We ran r2SCAN on a native zirconium interstitial (Zr_i) in monoclinic O2Zr (net spin 0 μB at charge 0 and 1 μB at charge -1, in a metastable form at charge 0) (remark: one vibration describes it poorly; from an extrapolated curve; such barriers missed their lab check, and real ones can be far lower) and found that its classical capture barrier from the configuration-coordinate curves (electron capture at charge 0) is 0.23 eV and its Marcus capture barrier (electron capture at charge 0) is 0.18 eV.
We ran rev-vdW-DF2 on the band of the O-H stretch of weakly hydrogen-bonded OH bonded to Si (mixed with the O-H stretch of OH bonded to Si; the higher in wavenumber of 2 such; one mode per cell) at the reacting site after the step O-SiMe3* + AlMe3 → O-AlMe2* + SiMe4 (earlier: SiMe3(NMe2) binds at O-H and loses NMe2 as HNMe2) on α-cristobalite SiO2(101) with a single-silanol density of 4.9 nm⁻² (1.6 nm² cell) (remark: such values missed their lab check in r2SCAN+rVV10; the product may have lower forms) and found that its harmonic wavenumber is 3644 cm-1.
When argon in an interstitial position (Ar_i) in CN4Si2 (Aea2) is calculated with r2SCAN with HSE06 band edges (remark: the carriers may be the host's own; a lower state may be missing; a charge may not be stable), the lowest stable charge is -4 e.
We ran rev-vdW-DF2 on the reaction Al(N(CH3)2)2(Me-amd)* → Al(N(CH3)2)2* + Me-amd* on Al/Cu-terminated θ-CuAl2(101) (Me-amd: N,N'-dimethylacetamidinate) (remark: the surface itself rearranges) and found that its Al-N distance in the transition state (breaking bond) is 2.57 Å, its magnitude of the transition state's imaginary frequency (rigid slab) is 106 cm-1, its net Bader charge on the adsorbate in the transition state is -0.58 e and its zero-point correction to the forward barrier is -0.08 eV.
We ran r2SCAN on Ga on As's site next to N on As's site in zinc-blende GaAs (F-43m) (charge -1, Cs symmetry, atom: the defect's N, with 4 Ga as neighbours) (remark: a nearby empty level may soften the modes too much; the cell may be too small) and found that its single-atom (Einstein) wavenumber (stiffest axis, with all other atoms held) is 466 cm-1, its single-atom (Einstein) wavenumber (middle axis, with all other atoms held) is 437 cm-1 and its single-atom (Einstein) wavenumber (softest axis, with all other atoms held) is 428 cm-1.
When a complex of a lutetium-for-hafnium substitution and copper in an interstitial position (Lu_Hf–Cu_i) in monoclinic HfO2 (P21/c) (in its lowest form at each charge) is calculated with DD-r2SCAN (remark: not checked against measurements), the transition level above valence band (+2/+1) is 1.17 eV, the pressure coefficient of the transition level's height above the valence band (+2/+1) is 0 meV/GPa and the pressure coefficient of the transition level's depth below the conduction band (+2/+1) is 8 meV/GPa.
When the reaction Ni(EtCp)2(g) + 14 H2O2(g) → Ni(s) + 14 CO2(g) + 23 H2(g) is calculated with ωB97M(2) with measured sublimation enthalpies (remark: the same calculation in ωB97M-V missed its lab check), the reaction enthalpy at 298 K is -39.01 eV.
We ran RPBE//rev-vdW-DF2 on SiH2I2* dissociation into SiHI2* and H* on Si-terminated Mo3Si(110) with 5.9 preadsorbed I atoms per nm² (1.35 nm² cell) (remark: the layer rearranges into a higher form than its reference, and a lower one may exist) and found that its reverse activation barrier from the separately adsorbed products is 0.30 eV.
When a complex of a gallium-for-indium substitution and a molybdenum-for-indium substitution (Ga_In–Mo_In) in bixbyite In2O3 (charge +2, spin 1/2, on the In site with 6 O at a mean 2.19 Å and the In site with 6 O at a mean 2.19 Å, about C1 symmetry, nucleus: In with 6 O at 2.12 to 2.29 Å, 3.38 Å from the atom with the most spin) is calculated with HSE06 (remark: the isotropic part lacks core polarization), the principal ¹¹⁵In hyperfine value (smallest in size) is 181 MHz, the principal ¹¹⁵In hyperfine value (middle in size) is 181 MHz and the principal ¹¹⁵In hyperfine value (largest in size) is 195 MHz.
When HI* dissociation to H* + I* on Si-terminated tetragonal WSi2(112) at a preadsorbed I density of 6.4 nm⁻² (1.24 nm² cell) is calculated with rev-vdW-DF2 (remark: this method missed its lab check on clean surfaces' barriers; the surface itself rearranges), the activation barrier from the adsorbed reactant is 0.59 eV, the reverse activation barrier from the separately adsorbed products is 1.51 eV, the energy of the transition state relative to the gas-phase reactant is 0.31 eV and the energy of the transition state less that on the clean surface, both relative to the gas is 0.65 eV.
When an O atom (neighbours Ga at 1.86 Å (which has 4 O), Ga at 1.93 Å (4 O), Ga at 2.00 Å (5 O)) in amorphous In-Ga oxide (In:Ga = 1:2) (defect-free, quenched sample 6, 1 eV broadening, energy scale calibrated to ZnO's measured peak) is calculated with LAK with a full core hole on r2SCAN geometries (remark: not checked against measurements; a learned potential made the glass), the peak cross-section of the O K-edge absorption (1st of 3 peaks) is 1.45 Mb, the peak cross-section of the O K-edge absorption (2nd of 3 peaks) is 0.80 Mb and the peak cross-section of the O K-edge absorption (3rd of 3 peaks) is 0.53 Mb.
When α-Ga2O3:Ti (R-3c) with Ti_Ga on 6.25% of Ga sites, 2.6×10²¹ cm⁻³ (periodic array of neutral dopants, at the undoped r2SCAN lattice, site symmetry 1, no spin-orbit coupling) is calculated with LAK on r2SCAN geometries (remark: not checked against measurements; another form is close in energy, and other methods may prefer it), the mean energy of the lowest majority-spin Ti d level in the conduction band (above the valence band edge) is 5.00 eV, the bottom of the lowest majority-spin Ti d level in the conduction band (above the valence band edge) is 4.92 eV, the top of the lowest majority-spin Ti d level in the conduction band (above the valence band edge) is 5.09 eV, the filling of the lowest majority-spin Ti d level in the conduction band is 0.0 % and the share on Ti of the lowest majority-spin Ti d level in the conduction band is 87 %.